First-principles data

| Formula | Space group | Theory | Remark | ΔH_mix relative to TaMnPt6 (P4/mmm) and TaCuPt6 (P4/mmm) [meV/atom] |
|---|---|---|---|---|
| Ta2MnCuPt12 | I4/mmm | BEEF-vdW | doubtful: it includes the strain energy of another functional's geometry | 1.222 |